Calculated properties

La4VAl15 (R-3m) by DFT-PBE -> magnetic moment per atom 0.08 Bohr magnetons per atom
ordered Mg0.5Zn0.5O (P-4m2), -1% biaxial strain in the (001) plane by rigid-ion Morse (force field) -> average volume per atom 11.8 Å^3/atom
HfZr2O6 (C2), +1.2% uniaxial strain along [100] by r²SCAN+rVV10 -> electron band mass 0.62 m₀
ordered Ba0.5Sr0.5TiO3 (Fm-3m) by CHGNet 0.3.0 (machine-learned potential) (remark: without LO-TO splitting) -> highest Γ-point phonon frequency 763 cm^-1
In3AlGaN2P3 (Cm) by HSEsol -> calculated band gap E_g 0.00 eV
Nb2Ge3C5 (R3m) by DFT-PBEsol -> density of states within about 0.2 eV of the Fermi energy 0.357 states/eV per atom
Li3LaPBi (P3m1) by DFT (LDA) -> calculated band gap E_g 0.19 eV
Ti2Ta2NbNi5 (P4/mmm) by DFT-PBEsol -> average volume per atom 13.4 Å^3/atom